Calculated properties

Calculations on Cs2NaPd3IrTe6 (R-3m) with r²SCAN+rVV10 yield an E_form of -0.68 eV per atom.
With r²SCAN+U, we obtain for BaZrS3 (barium zirconium sulfide) (P63/mmc) an E_form of -2.10 eV per atom.
With HSEsol, we obtain for rock-salt germanium selenide (Fm-3m) an E_form of -0.18 eV per atom. Measurements on GeSe (Pnma) find a formation enthalpy of -50.3 kJ/mol (298.15 K, fluorine combustion calorimetry).
With r²SCAN+rVV10, we obtain for NaGa3Se5 (P21/c) an E_form of -0.80 eV per atom.
Calculations on Sc2Al4C5 (R-3m) with r²SCAN yield an E_form of -0.30 eV per atom.
With r²SCAN, we obtain for YGe4 (Cmmm) an E_form of -0.25 eV per atom.
With r²SCAN+U, we obtain for BaFe2O4 (barium monoferrite) (Cmc21) an E_form of -2.17 eV per atom.
Calculations on ScNi2B2C (scandium nickel borocarbide) (I4/mmm) with r²SCAN yield an E_form of -0.54 eV per atom.
With r²SCAN+rVV10, we obtain for SiTe4 (P-4) an E_form of 0.05 eV per atom.
Calculations on Sr3Ca2YAlSn5O18 (P3) with HSE yield an E_form of -2.41 eV per atom.
Calculations on L21 Ru2TiGe with r²SCAN yield an E_form of -0.76 eV per atom.
With r²SCAN+rVV10, we obtain for Zn2AuInTe4 (I-42m) an E_form of -0.38 eV per atom.